DFT results

- MoC (P-6m2), vacancy-assisted Fe migration, replacing molybdenum, with a molybdenum-site vacancy as its partner: optB86b-vdW on r2SCAN geometries magnetic moment of Fe in the lowest-energy state 0 μB